First-principles data

Sn₅CdO₆ [Cm, no. 8] | DFT (PBEsol) | average nearest-neighbor distance at the 5-coordinate Sn site: 2.450 Å
Pb₃Zr₂SnO₉ [Pm, no. 6] | DFT (PBEsol) | average nearest-neighbor distance at the 5-coordinate Sn site: 2.057 Å